crystal	method	remark	harmonic heat capacity (500 K) [J/(g K)]	harmonic heat capacity (600 K) [J/(g K)]
Si–K–P–O glass (18.7 at.% Si, 10.9 at.% K, 7.9 at.% P and 62.5 at.% O)	r²SCAN+rVV10	a learned potential made the glass	0.917	0.970